compound  symmetry  method  remark  mixing enthalpy with respect to I4/mmm Ba₂MgS₂Br₂ and I4/mmm Sr₂MgS₂Br₂ [meV atom⁻¹]
BaSr₃Mg₂S₄Br₄  Amm2, orthorhombic  r²SCAN  doubtful: the cell and its end members may not have kept one structure  2.206